Calculated properties

At the rev-vdW-DF2 level, N in place of one Ti atom 2.2 Å below the TiN(100) surface (N relaxes off the site) shows a signed vertical distance of N above the clean slab's top atoms of -0.50 Å, a N displacement from the ideal lattice site of 1.70 Å, a shortest distance from the N atom to another N atom of 1.43 Å, a partial charge on N from Bader analysis of -0.96 e and a largest atomic displacement in the host lattice of 0.93 Å.

According to rev-vdW-DF2, interstitial N in the subsurface of Al-terminated RuAl(100) (the most weakly bound atom of an adsorbed layer of 5.6 N atoms/nm² (4 per cell), with the others left on the surface, most stable site 2.15 to 4.3 Å deep) has a signed vertical distance of N above the clean slab's top atoms of -4.23 Å, a distance between N and the closest Al atom of 1.84 Å, a distance between N and the closest Ru atom of 2.10 Å, a minimum separation between this N and the remaining N adatoms of 5.55 Å and a partial charge on N from Bader analysis of -1.63 e.

At the rev-vdW-DF2 level, N in place of one Al atom in the top plane of the Al/Ni-terminated NiAl(110) surface (N relaxes off the site) shows a signed vertical distance of N above the clean slab's top atoms of 0.14 Å, a N displacement from the ideal lattice site of 2.34 Å, a distance between N and the closest Ni atom of 1.81 Å, a distance between N and the closest Al atom of 1.89 Å, a partial charge on N from Bader analysis of -1.61 e and a largest atomic displacement in the host lattice of 0.37 Å.

According to rev-vdW-DF2, interstitially dissolved N in the subsurface region of NiSi(111) terminated by Ni and Si (axes b < a < c, 1.3 N atoms/nm², most stable site up to 2.15 Å deep) has a signed vertical distance of N above the clean slab's top atoms of -1.87 Å, a distance between N and the closest Si atom of 1.77 Å, a distance between N and the closest Ni atom of 1.98 Å and a partial charge on N from Bader analysis of -2.09 e.

At the rev-vdW-DF2 level, subsurface N interstitial in Pt(111) (2.1 N atoms/nm², most stable site 2.15 to 4.3 Å deep) shows a signed vertical distance of N above the clean slab's top atoms of -2.82 Å, a distance between N and the closest Pt atom of 1.93 Å and a partial charge on N from Bader analysis of -0.62 e.

At the rev-vdW-DF2 level, N adsorbed on Mo(110) (the most weakly bound atom of an adsorbed layer of 5.3 N atoms/nm² (3 per cell), with the others left on the surface, most stable site) shows a signed vertical distance of N above the clean slab's top atoms of 1.22 Å, a distance between N and the closest Mo atom of 1.93 Å, a minimum separation between this N and the remaining N adatoms of 3.38 Å and a partial charge on N from Bader analysis of -1.17 e.

At the rev-vdW-DF2 level, N substituting for one Si atom at a depth of 3.4 Å in Si/Ti-terminated TiSi(210) (axes b < c < a, N relaxes off the site) shows a signed vertical distance of N above the clean slab's top atoms of -3.18 Å, a N displacement from the ideal lattice site of 0.82 Å, a distance between N and the closest Ti atom of 1.92 Å, a partial charge on N from Bader analysis of -1.57 e and a largest atomic displacement in the host lattice of 0.40 Å.

At the rev-vdW-DF2 level, N substituting for one Mo atom at a depth of 1.7 Å in Si-terminated hexagonal MoSi₂(101̄1) (N relaxes off the site) (remark: metastable, as a structure with a displaced host atom lies lower) shows a signed vertical distance of N above the clean slab's top atoms of -0.40 Å, a N displacement from the ideal lattice site of 1.71 Å, a distance between N and the closest Si atom of 1.79 Å, a partial charge on N from Bader analysis of -2.11 e and a largest atomic displacement in the host lattice of 1.19 Å.